With PET-OMAD-S (machine-learned potential), we obtain for AgCuZnSiSe4 (I-4) a shear modulus (Hill average) of 22.91 GPa, a Young's modulus (Hill average) of 61.63 GPa, an elastic constant C11 of 84.33 GPa, an elastic constant C12 of 55.47 GPa, an elastic constant C13 of 56.99 GPa and an elastic constant C33 of 88.33 GPa.

With revTPSS, we obtain for ScIn3S6 (R-3) (remark: doubtful: it includes the strain energy of another functional's geometry) an energy of formation of -0.92 eV per atom.

With r2SCAN meta-GGA, we obtain for BaCuSi (P6_3/mmc) an energy of formation of -0.30 eV per atom.

With HSE12s, we obtain for CoRuCu16 (C2/m) a net moment of 0.18 μB per atom.

Calculations on antiperovskite Sr3SnO (+1.5% [110]/[001] shear strain) with HSE06 hybrid DFT yield a calculated band gap of 0.22 eV.

With PET-OMAD-S (machine-learned potential), we obtain for AuGaSe2 (R-3m) a volume of 23.2 Å³ per atom.

Calculations on NiAs-type MgTe ((0001) in-plane biaxial strain of +4.5%, no out-of-plane cell relaxation) with r2SCAN meta-GGA yield a mean electron mass of 0.29 electron masses.

Calculations on Ge5SSe2Te2 (R-3m) with SOGGA11 yield a volume of 21.8 Å³ per atom.

Calculations on W3Se3S2Te (Cm) with GFN1-xTB (tight binding) (remark: doubtful: it relaxed to a cell whose proportions differ from the given one's by over 8%) yield a mean electron mass of 0.52 electron masses.

Calculations on Pd5AuIn4 (P4/mmm) (+3% biaxial strain in the (100) plane, other dimensions held) with MS-B86bl yield a density of states within about 0.2 eV of the Fermi level of 0.371 states/eV per atom.

Calculations on Mg2GeO4 (Imma) with MACE-MPA-0 (machine-learned potential) yield a shear modulus (Hill average) of 87.59 GPa, a Young's modulus (Hill average) of 218.6 GPa, a Poisson's ratio (Hill average) of 0.248, a longitudinal speed of sound in a polycrystal of 7.971 km/s, a transverse speed of sound in a polycrystal of 4.614 km/s and an elastic Debye temperature of 692.4 K. Experiment gives Mg2GeO4 (olivine structure, Pnma) a longitudinal speed of sound of 7.4 km/s (polycrystal, bulk density 3.97 g/cm3) and a transverse speed of sound of 4.22 km/s (polycrystal, bulk density 3.97 g/cm3). Experiment gives Mg2GeO4 (spinel, Fd-3m) a shear modulus of 110 GPa (single crystal, 298 K).

With DFT (PBEsol), we obtain for CaTiSeO6 (P312) (remark: doubtful) a hole mass (harmonic mean over directions) of 5.354 m_e.

With r2SCAN meta-GGA, we obtain for YFeB (P4/nmm) (remark: doubtful: it relaxed to a cell whose proportions differ from the given one's by over 8%) a net moment of 0.54 μB per atom.

Calculations on TiRuO3 (R3c) with MACE-MPA-0 (machine-learned potential) yield a lowest optical phonon at the zone centre (negative if imaginary) of -97.56 cm⁻¹.

Calculations on 2H-BaNiO3 (P63/mmc) (+2% biaxial strain in the (11-20) plane) with DFT-LDA yield a hole mass (harmonic mean over directions) of 2.127 m_e.

With PET-OMAD-S (machine-learned potential), we obtain for A15 Cr3Ge (-1.5% (111) biaxial strain) an energy relative to the unstrained cell of 7.210 meV/atom and a mean in-plane stress, positive in tension of -6.861 GPa.

Calculations on BaSe2S (P-42_1m) with r2SCAN meta-GGA yield an energy of formation of -1.22 eV per atom.

With HSE06+D3(BJ), we obtain for C4H6I2N2Zn (Cmcm) (0.5 GPa) a calculated band gap of 4.98 eV.

With SCAN, we obtain for TaNb2Ru8Co (Cm) a density of states within about 0.4 eV of the Fermi level of 1.080 states/eV per atom.

With HSE06 hybrid DFT, we obtain for Be2Ge2PSbAs2 (P1) (ordered, space group P1, 67% unlike pairs) (remark: doubtful: it includes the strain energy of another functional's geometry) an energy relative to the C2 order of 0.002 meV/atom.

With DFT (PBEsol), we obtain for CaFe3O4 (Pm-3m) (120° magnetically ordered state) a calculated band gap of 0.00 eV.

Calculations on FeCo5Ga2 (I4/mmm) with SevenNet-0 (machine-learned potential) yield a volume of 11.7 Å³ per atom.

With TASK, we obtain for CBrAs (R3m) a mean electron mass of 2.64 electron masses.

Calculations on B7N4P3 (I-4m2) (+3% strain along [100], no Poisson relaxation) with GFN1-xTB (tight binding) yield a calculated band gap of 1.78 eV.